## 4H-SiC (space group P6$_{3}$mc, no. 186), Na$_\text{i}$
r2SCAN with HSE06 band edges results
donor ionization energy (0/+): 0.05 eV